Calculations on Ru<sub>3</sub>RhCo<sub>3</sub> (R3m) with MACE-MPA-0 (machine-learned potential) yield a polycrystalline shear modulus in the Voigt-Reuss-Hill approximation of 141.3 GPa, a Young's modulus (Voigt–Reuss–Hill average) of 357.6 GPa, a single-crystal elastic constant C11 of 490.0 GPa, a single-crystal elastic constant C12 of 180.4 GPa, a single-crystal elastic constant C13 of 127.7 GPa and a single-crystal elastic constant C33 of 446.0 GPa.
With PET-OMat-S (machine-learned potential), we obtain for Na<sub>2</sub>In<sub>2</sub>S<sub>3</sub>Te (C2) (at the lattice parameters of Ag<sub>2</sub>In<sub>2</sub>S<sub>3</sub>Te) a polycrystalline shear modulus in the Voigt-Reuss-Hill approximation of 7.03 GPa, a Young's modulus (Voigt–Reuss–Hill average) of 19.77 GPa, a ν<sub>VRH</sub> of 0.405, a longitudinal sound velocity v<sub>l</sub> (polycrystalline) of 3.418 km s⁻¹, a polycrystalline transverse sound velocity of 1.364 km s⁻¹ and a θ<sub>D</sub> from the mean sound velocity of 152.5 K.
Calculations on CaY<sub>3</sub>Al<sub>8</sub> (R3m) with MACE-MPA-0 (machine-learned potential) yield a polycrystalline shear modulus in the Voigt-Reuss-Hill approximation of 49.94 GPa, a Young's modulus (Voigt–Reuss–Hill average) of 120.8 GPa, a single-crystal elastic constant C11 of 134.8 GPa, a single-crystal elastic constant C12 of 35.20 GPa, a single-crystal elastic constant C13 of 37.56 GPa and a single-crystal elastic constant C33 of 132.8 GPa.
Calculations on MgIn<sub>2</sub>Se<sub>4</sub> (magnesium indium selenide) (P-42m) with DFT (LDA) yield a polycrystalline shear modulus in the Voigt-Reuss-Hill approximation of 17.70 GPa, a Young's modulus (Voigt–Reuss–Hill average) of 46.15 GPa, a single-crystal elastic constant C11 of 55.29 GPa, a single-crystal elastic constant C12 of 37.49 GPa and a single-crystal elastic constant C13 of 30.61 GPa.
With SevenNet-l3i5 (machine-learned potential), we obtain for Co4Fe3Ni (P-4m2) a polycrystalline shear modulus in the Voigt-Reuss-Hill approximation of 72.82 GPa, a Young's modulus (Voigt–Reuss–Hill average) of 194.7 GPa, a single-crystal elastic constant C11 of 229.5 GPa, a single-crystal elastic constant C12 of 179.8 GPa, a single-crystal elastic constant C13 of 175.7 GPa and a single-crystal elastic constant C33 of 270.4 GPa.
With PET-MAD-S 1.6 (machine-learned potential), we obtain for Sr3Cd2Sn2 (Immm) a polycrystalline shear modulus in the Voigt-Reuss-Hill approximation of 20.69 GPa, a Young's modulus (Voigt–Reuss–Hill average) of 51.35 GPa, a ν<sub>VRH</sub> of 0.241, a longitudinal sound velocity v<sub>l</sub> (polycrystalline) of 3.417 km s⁻¹, a polycrystalline transverse sound velocity of 1.997 km s⁻¹ and a θ<sub>D</sub> from the mean sound velocity of 205.2 K.
With DFT (PBEsol), we obtain for RuCo<sub>2</sub>NiGe<sub>2</sub> (P3m1) a polycrystalline shear modulus in the Voigt-Reuss-Hill approximation of 35.14 GPa, a Young's modulus (Voigt–Reuss–Hill average) of 100.2 GPa, a single-crystal elastic constant C11 of 314.5 GPa, a single-crystal elastic constant C12 of 238.3 GPa, a single-crystal elastic constant C13 of 131.7 GPa and a single-crystal elastic constant C33 of 382.9 GPa.
With MACE-MPA-0 (machine-learned potential), we obtain for Be<sub>2</sub>Ge<sub>2</sub>PSbAs<sub>2</sub> (P1) (58% unlike-species pairs, P1 ordering) a polycrystalline shear modulus in the Voigt-Reuss-Hill approximation of 36.11 GPa, a Young's modulus (Voigt–Reuss–Hill average) of 92.17 GPa, a maximum zone-centre phonon frequency ω<sub>max</sub> of the modelled cell of 539.4 cm-1, an energy difference ΔE with respect to the C2 ordered configuration of 18.08 meV/atom, a ν<sub>VRH</sub> of 0.276 and a longitudinal sound velocity v<sub>l</sub> (polycrystalline) of 5.007 km s⁻¹.
With MACE-MPA-0 (machine-learned potential), we obtain for PbTi₂KO₆ (C2/c) a polycrystalline shear modulus in the Voigt-Reuss-Hill approximation of 20.87 GPa, a Young's modulus (Voigt–Reuss–Hill average) of 56.06 GPa, a ν<sub>VRH</sub> of 0.343, a longitudinal sound velocity v<sub>l</sub> (polycrystalline) of 4.445 km s⁻¹, a polycrystalline transverse sound velocity of 2.174 km s⁻¹ and a θ<sub>D</sub> from the mean sound velocity of 285.7 K.
Calculations on CBr<sub>2</sub>OS (P2<sub>1</sub>/c) (at the lattice parameters of CCl<sub>2</sub>OS) with rVV10 yield a polycrystalline shear modulus in the Voigt-Reuss-Hill approximation of 10.52 GPa, a Young's modulus (Voigt–Reuss–Hill average) of 27.77 GPa and a ν<sub>VRH</sub> of 0.320.
Calculations on CaLa<sub>2</sub>MnO<sub>6</sub> (R-3) with DFT (PBEsol) yield a polycrystalline shear modulus in the Voigt-Reuss-Hill approximation of 48.72 GPa, a Young's modulus (Voigt–Reuss–Hill average) of 130.5 GPa, a single-crystal elastic constant C11 of 235.2 GPa, a single-crystal elastic constant C12 of 96.25 GPa, a single-crystal elastic constant C13 of 81.59 GPa and a single-crystal elastic constant C33 of 227.9 GPa.
Calculations on AgCdGaTe<sub>3</sub> (Cc) with PET-OMAD-S+D3(BJ) (machine-learned potential) yield a polycrystalline shear modulus in the Voigt-Reuss-Hill approximation of 15.63 GPa, a Young's modulus (Voigt–Reuss–Hill average) of 42.47 GPa, a maximum zone-centre phonon frequency ω<sub>max</sub> of the modelled cell of 226.5 cm-1, an energy relative to the Cm ordering with 71% unlike pairs of -0.954 meV/atom, a ν<sub>VRH</sub> of 0.359 and a longitudinal sound velocity v<sub>l</sub> (polycrystalline) of 3.398 km s⁻¹.